Relaxed structures from a DFT study of CHOH adsorbed on Rh(111) precovered with 1.9 (EtCp) per nm²

They can include metastable forms and reference structures, such as a clean host or a free molecule. Learned potentials proposed many of the starting structures, and made any amorphous part.

A slab (C22H29ORh100), relaxed in rev-vdW-DF2 with the first 50 atoms held:
152
Lattice="13.4753 0 0 -6.7377 11.67 0 0 0 25" pbc="T T F"
Rh 0 1.556 6
Rh 2.695 1.556 6
Rh 5.39 1.556 6
Rh 8.085 1.556 6
Rh 10.78 1.556 6
Rh -1.347 3.89 6
Rh 1.348 3.89 6
Rh 4.043 3.89 6
Rh 6.738 3.89 6
Rh 9.433 3.89 6
Rh -2.695 6.224 6
Rh 0 6.224 6
Rh 2.695 6.224 6
Rh 5.39 6.224 6
Rh 8.085 6.224 6
Rh -4.043 8.558 6
Rh -1.347 8.558 6
Rh 1.348 8.558 6
Rh 4.043 8.558 6
Rh 6.738 8.558 6
Rh -5.39 10.892 6
Rh -2.695 10.892 6
Rh 0 10.892 6
Rh 2.695 10.892 6
Rh 5.39 10.892 6
Rh 1.348 0.778 8.2
Rh 4.043 0.778 8.2
Rh 6.738 0.778 8.2
Rh 9.433 0.778 8.2
Rh 12.128 0.778 8.2
Rh 0 3.112 8.2
Rh 2.695 3.112 8.2
Rh 5.39 3.112 8.2
Rh 8.085 3.112 8.2
Rh 10.78 3.112 8.2
Rh -1.347 5.446 8.2
Rh 1.348 5.446 8.2
Rh 4.043 5.446 8.2
Rh 6.738 5.446 8.2
Rh 9.433 5.446 8.2
Rh -2.695 7.78 8.2
Rh 0 7.78 8.2
Rh 2.695 7.78 8.2
Rh 5.39 7.78 8.2
Rh 8.085 7.78 8.2
Rh -4.043 10.114 8.2
Rh -1.347 10.114 8.2
Rh 1.348 10.114 8.2
Rh 4.043 10.114 8.2
Rh 6.738 10.114 8.2
Rh -1.349 11.662 10.35
Rh 8.095 0.008 10.358
Rh 10.793 0.014 10.386
Rh 1.354 2.336 10.357
Rh 4.037 2.34 10.365
Rh 6.747 2.334 10.359
Rh 9.439 2.334 10.372
Rh 12.124 2.329 10.379
Rh -0.013 4.681 10.38
Rh 2.7 4.672 10.37
Rh 5.393 4.664 10.362
Rh 8.094 4.673 10.37
Rh 10.766 4.663 10.374
Rh -4.044 7.011 10.363
Rh -1.339 6.994 10.372
Rh 1.344 7 10.372
Rh 4.034 6.997 10.359
Rh 6.73 7.018 10.388
Rh -2.7 9.33 10.369
Rh 0.02 9.324 10.376
Rh 2.688 9.335 10.378
Rh 5.394 9.326 10.374
Rh 8.082 9.339 10.379
Rh -6.724 11.664 10.367
Rh -4.051 11.666 10.377
Rh 5.427 1.532 12.501
Rh 0.009 1.559 12.519
Rh -1.346 3.899 12.511
Rh 1.309 3.878 12.485
Rh 6.709 3.896 12.502
Rh -2.71 6.235 12.513
Rh 5.361 6.198 12.527
Rh 8.077 6.213 12.507
Rh -1.37 8.57 12.509
Rh 4.057 8.559 12.507
Rh -2.667 10.909 12.501
Rh 0.003 10.899 12.509
Rh 2.694 10.877 12.505
Rh 5.385 10.899 12.504
Rh 8.084 1.54 12.609
Rh 2.717 1.579 12.648
Rh 2.689 6.209 12.589
Rh -4.042 8.548 12.606
Rh 10.79 1.549 12.738
Rh 4.033 3.874 12.672
Rh 9.413 3.907 12.69
Rh -0.025 6.228 12.718
Rh 1.353 8.572 12.728
Rh -5.376 10.917 12.682
Rh 6.725 8.541 12.754
C 3.494 2.625 14.219
C 8.596 1.828 14.643
C 2.192 6.413 14.632
C -4.545 8.861 14.636
H 4.387 2.22 14.738
C 10.885 2.433 14.747
C 8.7 3.301 14.683
C 10.088 3.676 14.725
C 0.79 5.941 14.707
C 2.116 7.885 14.692
C -4.683 10.333 14.679
C -6.078 10.671 14.727
C 9.987 1.307 14.758
H 1.772 3.241 14.768
H 5.361 6.456 14.842
C -0.084 7.08 14.755
C 0.738 8.314 14.802
C 7.554 8.307 14.775
C 6.629 9.411 14.764
H 7.879 3.927 15.037
H 7.891 6.199 14.956
H -1.742 9.657 14.952
H 2.98 10.858 15.006
H -3.886 10.99 15.033
H 10.467 4.619 15.126
H 0.517 4.967 15.114
H 2.952 8.485 15.062
H 0.668 10.453 15.053
H -6.468 11.612 15.12
H 7.788 1.335 15.199
H 11.898 2.4 15.157
O 2.622 3.003 15.218
H 2.977 5.875 15.175
H -1.1 7.046 15.151
H -3.738 8.384 15.206
H 5.619 9.361 15.174
H 4.615 11.44 15.335
C 10.288 0.017 15.474
C 7.362 7.004 15.513
C 0.33 9.548 15.591
C 5.926 6.585 15.79
C -1.159 9.669 15.891
H 5.891 5.624 16.325
H 5.392 7.334 16.397
H -1.373 10.62 16.402
H 7.908 7.1 16.474
H -1.518 8.852 16.536
H 0.894 9.533 16.544
C 9.956 0.095 16.971
H 8.886 0.295 17.135
H 10.528 0.9 17.457
H 3.466 10.818 17.474

A slab (C22H29ORh100), relaxed in rev-vdW-DF2 with the first 50 atoms held:
152
Lattice="13.4753 0 0 -6.7377 11.67 0 0 0 25" pbc="T T F"
Rh 0 1.556 6
Rh 2.695 1.556 6
Rh 5.39 1.556 6
Rh 8.085 1.556 6
Rh 10.78 1.556 6
Rh -1.347 3.89 6
Rh 1.348 3.89 6
Rh 4.043 3.89 6
Rh 6.738 3.89 6
Rh 9.433 3.89 6
Rh -2.695 6.224 6
Rh 0 6.224 6
Rh 2.695 6.224 6
Rh 5.39 6.224 6
Rh 8.085 6.224 6
Rh -4.043 8.558 6
Rh -1.347 8.558 6
Rh 1.348 8.558 6
Rh 4.043 8.558 6
Rh 6.738 8.558 6
Rh -5.39 10.892 6
Rh -2.695 10.892 6
Rh 0 10.892 6
Rh 2.695 10.892 6
Rh 5.39 10.892 6
Rh 1.348 0.778 8.2
Rh 4.043 0.778 8.2
Rh 6.738 0.778 8.2
Rh 9.433 0.778 8.2
Rh 12.128 0.778 8.2
Rh 0 3.112 8.2
Rh 2.695 3.112 8.2
Rh 5.39 3.112 8.2
Rh 8.085 3.112 8.2
Rh 10.78 3.112 8.2
Rh -1.347 5.446 8.2
Rh 1.348 5.446 8.2
Rh 4.043 5.446 8.2
Rh 6.738 5.446 8.2
Rh 9.433 5.446 8.2
Rh -2.695 7.78 8.2
Rh 0 7.78 8.2
Rh 2.695 7.78 8.2
Rh 5.39 7.78 8.2
Rh 8.085 7.78 8.2
Rh -4.043 10.114 8.2
Rh -1.347 10.114 8.2
Rh 1.348 10.114 8.2
Rh 4.043 10.114 8.2
Rh 6.738 10.114 8.2
Rh 4.04 2.331 10.347
Rh 5.383 4.671 10.342
Rh 6.738 7.002 10.344
Rh 0.005 0.01 10.383
Rh -1.34 2.336 10.367
Rh 1.339 2.341 10.38
Rh 6.751 2.324 10.356
Rh 9.433 2.335 10.364
Rh -2.691 4.67 10.37
Rh -0.002 4.671 10.374
Rh 2.671 4.674 10.389
Rh 8.102 4.666 10.358
Rh -4.038 7.016 10.383
Rh -1.348 7.009 10.373
Rh 1.342 7.02 10.373
Rh 4.034 7.015 10.372
Rh -5.378 9.333 10.365
Rh -2.693 9.335 10.377
Rh 0.005 9.332 10.395
Rh 2.694 9.335 10.376
Rh 5.38 9.329 10.373
Rh -4.026 11.662 10.365
Rh -1.343 11.658 10.378
Rh 1.35 11.658 10.372
Rh 4.036 11.664 10.359
Rh 10.793 1.526 12.493
Rh 2.733 1.562 12.498
Rh 5.394 1.578 12.52
Rh 4.053 3.901 12.508
Rh 6.698 3.912 12.491
Rh -2.717 6.179 12.515
Rh -0.01 6.24 12.518
Rh 2.702 6.209 12.511
Rh 5.4 6.217 12.512
Rh 8.065 6.212 12.525
Rh 6.743 8.524 12.506
Rh -5.401 10.885 12.496
Rh 0.011 10.946 12.508
Rh 5.419 10.888 12.499
Rh -1.352 3.889 12.576
Rh -1.362 8.536 12.602
Rh 2.721 10.9 12.602
Rh 0.01 1.535 12.706
Rh 8.092 1.581 12.663
Rh 1.367 3.9 12.733
Rh 9.41 3.874 12.657
Rh -4.057 8.537 12.747
Rh 1.346 8.559 12.697
Rh 4.07 8.553 12.725
Rh -2.687 10.907 12.686
C 8.844 2.675 14.225
C -0.915 3.608 14.626
C -1.86 8.843 14.637
C 2.778 10.318 14.64
C 0.69 1.862 14.733
C -0.717 2.144 14.686
C 0.438 4.196 14.705
C 3.416 8.037 14.746
C 1.941 8.096 14.729
C 3.932 9.383 14.746
C 1.563 9.483 14.686
C -2 10.317 14.673
C -3.397 10.653 14.715
H 9.698 2.204 14.754
C 1.43 3.152 14.778
H 7.218 3.54 14.785
C -3.237 8.289 14.774
C -4.164 9.392 14.755
H -2.974 6.157 14.895
H 7.976 6.557 14.898
H 5.639 10.685 14.944
H -1.216 10.984 15.039
H 11.99 1.464 15.061
H 0.605 5.204 15.094
H 3.963 7.18 15.146
H 0.619 9.871 15.064
H -3.783 11.588 15.124
H 1.105 0.95 15.166
H 3.455 2.531 15.159
O 8.01 3.13 15.219
H -1.748 4.07 15.167
H 1.322 7.303 15.152
H -1.061 8.363 15.217
H -5.176 9.345 15.163
H 2.795 11.263 15.197
H 3.181 4.265 15.318
H 5.962 8.979 15.281
C 5.216 9.78 15.43
C 2.732 3.28 15.532
C -3.441 6.976 15.49
C 8.595 6.606 15.818
H 8.545 5.618 16.297
H -2.849 7.026 16.427
H 8.13 7.346 16.489
C 5.016 10.047 16.928
C 2.53 3.106 17.045
H 4.305 10.87 17.098
H 2.109 2.116 17.281
H 1.839 3.866 17.44
H 4.623 9.153 17.437
H 5.969 10.321 17.404
H 3.487 3.202 17.576

A slab (C22H29ORh100), relaxed in rev-vdW-DF2 with the first 50 atoms held:
152
Lattice="13.4753 0 0 -6.7377 11.67 0 0 0 25" pbc="T T F"
Rh 0 1.556 6
Rh 2.695 1.556 6
Rh 5.39 1.556 6
Rh 8.085 1.556 6
Rh 10.78 1.556 6
Rh -1.347 3.89 6
Rh 1.348 3.89 6
Rh 4.043 3.89 6
Rh 6.738 3.89 6
Rh 9.433 3.89 6
Rh -2.695 6.224 6
Rh 0 6.224 6
Rh 2.695 6.224 6
Rh 5.39 6.224 6
Rh 8.085 6.224 6
Rh -4.043 8.558 6
Rh -1.347 8.558 6
Rh 1.348 8.558 6
Rh 4.043 8.558 6
Rh 6.738 8.558 6
Rh -5.39 10.892 6
Rh -2.695 10.892 6
Rh 0 10.892 6
Rh 2.695 10.892 6
Rh 5.39 10.892 6
Rh 1.348 0.778 8.2
Rh 4.043 0.778 8.2
Rh 6.738 0.778 8.2
Rh 9.433 0.778 8.2
Rh 12.128 0.778 8.2
Rh 0 3.112 8.2
Rh 2.695 3.112 8.2
Rh 5.39 3.112 8.2
Rh 8.085 3.112 8.2
Rh 10.78 3.112 8.2
Rh -1.347 5.446 8.2
Rh 1.348 5.446 8.2
Rh 4.043 5.446 8.2
Rh 6.738 5.446 8.2
Rh 9.433 5.446 8.2
Rh -2.695 7.78 8.2
Rh 0 7.78 8.2
Rh 2.695 7.78 8.2
Rh 5.39 7.78 8.2
Rh 8.085 7.78 8.2
Rh -4.043 10.114 8.2
Rh -1.347 10.114 8.2
Rh 1.348 10.114 8.2
Rh 4.043 10.114 8.2
Rh 6.738 10.114 8.2
Rh 8.094 0.007 10.359
Rh 10.793 0.013 10.387
Rh 1.354 2.336 10.357
Rh 4.037 2.341 10.366
Rh 6.747 2.334 10.359
Rh 9.438 2.333 10.372
Rh 12.124 2.329 10.378
Rh -0.013 4.679 10.378
Rh 2.7 4.673 10.371
Rh 5.393 4.665 10.363
Rh 8.093 4.673 10.369
Rh 10.765 4.663 10.373
Rh -4.045 7.011 10.362
Rh -1.339 6.993 10.369
Rh 1.344 7 10.374
Rh 4.033 6.997 10.361
Rh 6.729 7.019 10.389
Rh -2.7 9.331 10.367
Rh 0.019 9.324 10.374
Rh 2.688 9.335 10.379
Rh 5.395 9.326 10.375
Rh 8.082 9.34 10.38
Rh -6.724 11.664 10.367
Rh -4.051 11.666 10.377
Rh -1.35 11.663 10.351
Rh 5.427 1.533 12.5
Rh 0.009 1.559 12.519
Rh -1.347 3.897 12.509
Rh 1.31 3.88 12.485
Rh 6.708 3.896 12.503
Rh -2.711 6.235 12.51
Rh 5.36 6.2 12.529
Rh 8.076 6.213 12.507
Rh -1.372 8.572 12.503
Rh 4.057 8.56 12.509
Rh -2.665 10.907 12.503
Rh 0.001 10.9 12.51
Rh 2.694 10.876 12.506
Rh 5.386 10.899 12.505
Rh 8.084 1.54 12.608
Rh 2.718 1.581 12.647
Rh 2.689 6.216 12.601
Rh -4.037 8.549 12.603
Rh 10.789 1.549 12.737
Rh 4.032 3.878 12.673
Rh 9.413 3.907 12.69
Rh -0.027 6.225 12.707
Rh 1.35 8.574 12.727
Rh -5.374 10.918 12.682
Rh 6.73 8.544 12.76
C 3.491 2.628 14.219
C 8.598 1.824 14.643
C 2.174 6.441 14.644
C -4.518 8.869 14.635
H 4.386 2.227 14.739
C 10.885 2.435 14.746
C 8.698 3.297 14.683
C 10.085 3.676 14.726
C 0.78 5.94 14.704
C -0.119 7.059 14.728
C 2.067 7.913 14.71
C -4.661 10.34 14.675
C -6.057 10.673 14.73
C 9.99 1.307 14.757
H 1.766 3.235 14.765
C 0.68 8.31 14.773
C 7.583 8.309 14.779
C 6.654 9.41 14.771
H 7.911 6.197 14.938
H 5.379 6.483 14.855
H 7.875 3.922 15.036
H 2.982 10.859 15.007
H -3.863 10.999 15.024
H 10.461 4.619 15.127
H 0.524 4.961 15.111
H -1.134 7.021 15.13
H 2.888 8.531 15.085
H -6.449 11.612 15.125
H 7.791 1.328 15.197
H 11.898 2.405 15.156
O 2.616 3.002 15.217
H 2.963 5.915 15.193
H -3.702 8.398 15.2
H 5.646 9.357 15.186
H -0.86 9.747 15.185
H 0.777 10.399 15.271
H 4.62 11.437 15.327
C 10.294 0.016 15.472
C 7.394 7.001 15.508
C 0.167 9.516 15.524
C 5.958 6.589 15.798
H 5.921 5.618 16.314
H 5.439 7.33 16.426
H 7.951 7.084 16.463
C 9.971 0.096 16.971
C 0.18 9.282 17.043
H 8.903 0.298 17.142
H -0.448 8.421 17.317
H 1.201 9.081 17.402
H 10.548 0.9 17.453
H 3.482 10.818 17.473
H -0.203 10.165 17.576

A slab (C22H29ORh100), relaxed in rev-vdW-DF2 with the first 50 atoms held:
152
Lattice="13.4753 0 0 -6.7377 11.67 0 0 0 25" pbc="T T F"
Rh 0 1.556 6
Rh 2.695 1.556 6
Rh 5.39 1.556 6
Rh 8.085 1.556 6
Rh 10.78 1.556 6
Rh -1.347 3.89 6
Rh 1.348 3.89 6
Rh 4.043 3.89 6
Rh 6.738 3.89 6
Rh 9.433 3.89 6
Rh -2.695 6.224 6
Rh 0 6.224 6
Rh 2.695 6.224 6
Rh 5.39 6.224 6
Rh 8.085 6.224 6
Rh -4.043 8.558 6
Rh -1.347 8.558 6
Rh 1.348 8.558 6
Rh 4.043 8.558 6
Rh 6.738 8.558 6
Rh -5.39 10.892 6
Rh -2.695 10.892 6
Rh 0 10.892 6
Rh 2.695 10.892 6
Rh 5.39 10.892 6
Rh 1.348 0.778 8.2
Rh 4.043 0.778 8.2
Rh 6.738 0.778 8.2
Rh 9.433 0.778 8.2
Rh 12.128 0.778 8.2
Rh 0 3.112 8.2
Rh 2.695 3.112 8.2
Rh 5.39 3.112 8.2
Rh 8.085 3.112 8.2
Rh 10.78 3.112 8.2
Rh -1.347 5.446 8.2
Rh 1.348 5.446 8.2
Rh 4.043 5.446 8.2
Rh 6.738 5.446 8.2
Rh 9.433 5.446 8.2
Rh -2.695 7.78 8.2
Rh 0 7.78 8.2
Rh 2.695 7.78 8.2
Rh 5.39 7.78 8.2
Rh 8.085 7.78 8.2
Rh -4.043 10.114 8.2
Rh -1.347 10.114 8.2
Rh 1.348 10.114 8.2
Rh 4.043 10.114 8.2
Rh 6.738 10.114 8.2
Rh 0.009 0.004 10.363
Rh 2.691 0.006 10.361
Rh 1.343 2.337 10.373
Rh 4.051 2.346 10.37
Rh 6.749 2.331 10.361
Rh 9.429 2.337 10.362
Rh 12.125 2.327 10.357
Rh -2.69 4.673 10.373
Rh 0.01 4.664 10.363
Rh 2.696 4.665 10.379
Rh 5.381 4.66 10.372
Rh 8.086 4.685 10.376
Rh -4.043 7.004 10.376
Rh -1.349 7.001 10.368
Rh 1.361 7.003 10.379
Rh 4.032 6.994 10.374
Rh 6.746 6.99 10.376
Rh -5.381 9.329 10.378
Rh -2.708 9.335 10.367
Rh -0.01 9.344 10.378
Rh 2.687 9.347 10.363
Rh 5.395 9.328 10.353
Rh -1.333 11.66 10.382
Rh 1.345 11.667 10.374
Rh 4.032 11.665 10.368
Rh 2.724 1.554 12.484
Rh 5.387 1.569 12.507
Rh 10.809 1.566 12.505
Rh -1.328 3.865 12.524
Rh 6.745 3.882 12.51
Rh 9.442 3.865 12.506
Rh -0.026 6.228 12.503
Rh 5.403 6.233 12.505
Rh -1.343 8.577 12.507
Rh 1.341 8.55 12.501
Rh 4.045 8.559 12.508
Rh 6.708 8.566 12.506
Rh -2.706 10.897 12.525
Rh 5.361 10.857 12.498
Rh 8.089 1.569 12.609
Rh 1.339 3.89 12.618
Rh -2.689 6.204 12.604
Rh -5.413 10.92 12.637
Rh 0.002 1.545 12.677
Rh 4.059 3.889 12.707
Rh 2.678 6.241 12.728
Rh 8.082 6.214 12.733
Rh -4.045 8.585 12.684
Rh 2.706 10.889 12.681
Rh -0.02 10.904 12.77
C 0.523 0.283 14.209
C 8.149 0.986 14.637
C -3.193 6.478 14.638
C 9.336 0.105 14.672
C 3.245 3.619 14.706
C 1.875 4.175 14.653
C 4.193 4.7 14.727
C 3.431 5.964 14.745
C 8.894 5.954 14.746
C 7.993 7.08 14.746
C -3.298 7.948 14.682
C -4.685 8.324 14.732
C 2.16 10.406 14.722
H 6.374 11.52 14.717
C 6.962 0.101 14.787
H 2.214 0.955 14.777
C 2.024 5.651 14.75
C 0.683 10.405 14.774
H -0.003 6.363 14.921
H -2.523 10.901 14.918
H 10.31 0.452 15.026
H 5.347 1.492 14.976
H 9.293 3.87 15.033
H -2.48 8.581 15.028
H 3.458 2.633 15.118
H 5.205 4.623 15.129
H -5.057 9.265 15.14
H 2.759 9.581 15.11
O 1.377 0.671 15.222
H 8.166 1.923 15.207
H 1.071 3.672 15.204
H 7.594 4.318 15.246
H -2.392 5.975 15.194
H 3.85 6.888 15.152
H 6.982 7.049 15.158
H 0.122 9.57 15.197
H 1.24 7.565 15.292
C 0.979 6.503 15.423
C 5.764 0.628 15.538
C 8.625 4.651 15.453
C -2.075 11.297 15.852
H 3.855 0.092 16.437
H -1.691 10.444 16.434
H 6.149 1.056 16.486
C 0.836 6.173 16.917
C 8.854 4.765 16.968
H 0.518 5.131 17.067
H 9.89 5.061 17.192
H 8.184 5.518 17.409
H 1.794 6.313 17.442
H 0.088 6.828 17.388
H 8.662 3.802 17.463
